DFT results

According to r2SCAN+rVV10, Tl$_{2}$Se$_{2}$Br in I4/mmm, no. 139 has a smallest principal plasma frequency ħω_p of 0.06 eV, a total solar absorptance of a smooth, flat surface of 40 %, a −ε$_{1}$/ε$_{2}$ at 633 nm of 1.82, a reflectance at 633 nm of 69 % and a reflectivity difference ΔR between polarisations at λ = 633 nm of 64 points.
According to r2SCAN+rVV10, NaTlI in Cmcm, no. 63 has a smallest principal plasma frequency ħω_p of 0.02 eV, a total solar absorptance of a smooth, flat surface of 49 %, a −ε$_{1}$/ε$_{2}$ at 633 nm of 0.00, a reflectance at 633 nm of 44 %, a reflectivity difference ΔR between polarisations at λ = 633 nm of 28 points and a visible light transmittance of a film 10 nm thick of 73 %.